Computed values

crystal & space group & method & shear modulus [GPa] & Young's modulus [GPa] \\
\hline
Pb7Ti3O7I12 & P-3 & r2SCAN & 8 & 20 \\
molybdenum digermanide & C2/m & LDA & 102 & 251 \\
rock-salt SrTe & Fm-3m & r²SCAN+rVV10 & 23 & 58 \\
tungsten(IV) oxide & Pna2_1 & r²SCAN+U & 138 & 350 \\
AgCuZrTe3 & C2/m & r²SCAN+rVV10 & 22 & 56 \\
Mn2Be6Si & P-3m1 & r2SCAN & 165 & 353 \\
ThZrSb & P4/nmm & r2SCAN & 40 & 106 \\
NaNdSe2 & R-3m & r²SCAN+rVV10 & 27 & 66 \\
NaHoGe2Te4 & Pbam & r²SCAN+rVV10 & 19 & 48 \\
Li2MoO4 & R-3 & r2SCAN & 18 & 48 \\
BaAgCuSiSe4 & I-4 & r2SCAN & 15 & 41 \\
CaCo7Si3 & I4/mmm & r2SCAN & 84 & 212 \\